compound, space group, method, "calculated smallest direct band-gap energy Eg,dir [eV]"
Ra2YMoO6, "Immm, no. 71", HSE06 hybrid DFT, 1.03